We ran r2SCAN ΔSCF on r2SCAN+rVV10 geometries on a surface O atom (bonded to H and 2 Zr, and to Hf of the adsorbate; 0.2 Å above the adsorbate-free surface's top heavy atom) beside the adsorbed product of the step O-Hf(C5H5)(NMe2)2* + H2O → O-Hf(C5H5)(NMe2)(OH)* + HNMe2 (earlier: HfCp(NMe2)3 binds at O-H and loses NMe2 as HNMe2) on OH-terminated m-ZrO₂(001) (7.5 bridging OH nm⁻²) (adsorbed at a surface density of 0.93 × 10¹⁴ per cm²) (remark: its lab check passed, but had no case like this; the product may have lower forms) and found that its O 1s BE (vs. E_vac of the adsorbate-free surface, one-point calibration to experiment) is 537.26 eV, its XPS chemical shift of O 1s from the substrate component is 2.23 eV, its O 1s core-level shift excluding final-state screening, relative to the same line of the substrate is 1.20 eV and its final-state contribution to the O 1s core-level shift relative to the substrate peak is 1.03 eV.